formula & symmetry & case & functional & remark & result & lab value \\
\hline
CuPt-ordered GaInP2 & - & neutral v_{Ga} center, 28 atoms per supercell, pure elements as reference & LDA & doubtful: it includes the strain energy of another functional's geometry & defect formation energy 3.47 eV & - \\
Ta5Si3 (tantalum silicide) & No. 69 & neutral v_{Si} center (10-fold site), supercell of 32 atoms & PBE & - & density of states within about 0.4 eV of the Fermi level 0.368 states/eV per atom & - \\
rock-salt PY & No. 225 & La_{Y} center, substituted fraction x = 1/16 & PBEsol & - & density of states within about 0.4 eV of the Fermi level 0.120 states/eV per atom & - \\
Ag-Pt compound Ag3Pt & No. 221 & (111) surface plane, 6.9 Å thick film & PBEsol & doubtful & density of states within about 0.2 eV of the Fermi level 0.194 states/eV per atom & - \\
(11-20) B2PSb surface & No. 156 & 8.7 Å thick film & PBEsol & - & ionization energy 4.91 eV & - \\
(110) chalcopyrite CuInS2 surface & No. 122 & 5.8 Å thick film & MACE-MPA-0+D3(BJ) (machine-learned potential) & - & surface energy 0.68 J/m2 & - \\
zinc-blende AlP & No. 216 & As_{P} center, substituted fraction x = 1/16 & PW91 & - & calculated widest gap near the Fermi level 1.556 eV; calculated gap between filled and empty levels 1.556 eV & undoped AlP (zincblende, F-43m): band gap = 2.45 eV (298 K, indirect) \\
W2Se3S & Cm & sheet, 1 layer & PET-OMat-S+D3(BJ) (machine-learned potential) & - & energy of formation -0.55 eV/atom & - \\
CoNi3B2 (cobalt nickel boride) & No. 42 & - & PBEsol & - & volume 8.4 Å³/atom & - \\
IrO2 & P42/mnm & - & r2SCAN+rVV10 & - & density of states within about 0.2 eV of the Fermi level 0.472 states/eV per atom & - \\
CNNbTa & No. 25 & O_{N} center, x_O = 25% & r²SCAN & - & lattice constant a 2.879 Å; lattice constant b 3.006 Å; lattice constant c 5.165 Å; mean distance from the doped site to its 6 nearest neighbours 2.283 Å; change in volume per atom 0.119 % & - \\
In2WO6 & P42/mnm & (001) surface, 19.3 Å film & PBE & - & surface energy 1.09 J/m2 & - \\